Calculated properties

pyrite-type N₂Si, biaxial ε∥ = +1.2%, (001) plane by r²SCAN -> conduction-band effective mass 0.62 m_e
AlCoGaY in Cmc2₁ by PBEsol+DMFT -> largest screened d-shell local moment in the paramagnetic phase 0.163 μB, maximum instantaneous local moment of a d shell 1.382 μB, quasiparticle mass renormalisation 1.164
AsO₁₆P₃Sc₂V₂ in Cm, in the ferromagnetic phase by TASK -> net magnetization 0.17 μB/atom
CoFe₇ in Fm3̄m by PBEsol+SOC -> net magnetization 2.47 μB/atom